Computed values

crystal & symmetry & method & result \\
\hline
Ru2ZrAl & P4/mmm & r²SCAN & magnitude of the Zr quadrupole coupling constant 5.93 MHz; highest Zr NQR frequency 1.78 MHz; Al-site V_zz -1.03 ×10²¹ V/m²; asymmetry parameter of the electric field gradient at Al 0.00; magnitude of the Al quadrupole coupling constant 3.64 MHz; highest Al NQR frequency 1.09 MHz \\
CaI2·2H2O & C2/m & r2SCAN+rVV10 & magnitude of the O quadrupole coupling constant 9.45 MHz; highest O NQR frequency 2.61 MHz; H-site V_zz 3.89 ×10²¹ V/m²; asymmetry parameter of the electric field gradient at H 0.14; magnitude of the H quadrupole coupling constant 0.269 MHz; highest H NQR frequency 0.211 MHz \\
Fe5Zn2B2 & Cmce & r²SCAN & magnitude of the B quadrupole coupling constant 0.071 MHz; highest B NQR frequency 0.036 MHz \\
Ti3Nb & P63/mmc & r²SCAN & magnitude of the Nb quadrupole coupling constant 16.8 MHz; highest Nb NQR frequency 2.80 MHz \\